1. Ru₂Al₃ in I4/mmm, interstitial P atom, under 1 bar each of PH3 and H2, if no compound forms: r2SCAN+rVV10 on rescaled r2SCAN geometries (remark: not checked against measurements) common logarithm of the equilibrium P-to-host atom ratio in solid solution at 100 °C -32.8, common logarithm of the equilibrium P-to-host atom ratio in solid solution at 400 °C -18.2, common logarithm of the equilibrium P-to-host atom ratio in solid solution at 800 °C -11.3
2. rhodium silicide in Pnma, interstitial P atom, P takes a site of Si and pushes that atom out, under 1 bar of P2, if no compound forms: RPBE on rescaled r2SCAN geometries (remark: not checked against measurements; the lowest interstitial has a host atom off its site, which may take a high barrier to reach; in the undisturbed crystal it would dissolve less, bind to vacancies more strongly and perhaps move faster) common logarithm of the equilibrium P-to-host atom ratio in solid solution at 100 °C -30.2, common logarithm of the equilibrium P-to-host atom ratio in solid solution at 400 °C -18.7, common logarithm of the equilibrium P-to-host atom ratio in solid solution at 800 °C -13.3